Computed values

Compound  Method  Remark  ΔE_min (ref. adatom on pristine sheet) [eV]
Re adatom on suspended graphene with a V4 vacancy (a C atom plus its three nearest neighbours)  rev-vdW-DF2 on r²SCAN+rVV10 geometries  the same calculation in r2SCAN+rVV10 missed its lab check  -5.91
single Re atom on free-standing monolayer 1H-MoS2 with a V_MoS6 vacancy complex (one Mo and its six S neighbours missing)  HSE06+rVV10 on r²SCAN+rVV10 geometries  the same calculation in r2SCAN+rVV10 missed its lab check; includes a lasting relaxation of the sheet; the empty opening is metastable; a lower state that displaces an atom of the sheet isn't counted  -5.97
one Re atom on free-standing monolayer h-BN with a six-atom hole (one ring) whose 6 rim atoms each carry one H  RPBE on r²SCAN+rVV10 geometries  the same calculation in r2SCAN+rVV10 missed its lab check; a lower state that displaces an atom of the sheet isn't counted  0.18
lone rhenium adatom on suspended monolayer 1H-WS2 with a tungsten monovacancy  rev-vdW-DF2 on r²SCAN+rVV10 geometries  the same calculation in r2SCAN+rVV10 missed its lab check  -11.30
Re adatom on a free-standing 1T-SnS2 monolayer with a nearest-neighbour S divacancy across the layer, one vacancy in the top and one in the bottom face  rev-vdW-DF2 on r²SCAN+rVV10 geometries  the same calculation in r2SCAN+rVV10 missed its lab check  -0.94
lone rhenium adatom on suspended monolayer 1H-MoSe2 with a molybdenum monovacancy  rev-vdW-DF2 on r²SCAN+rVV10 geometries  the same calculation in r2SCAN+rVV10 missed its lab check  -10.63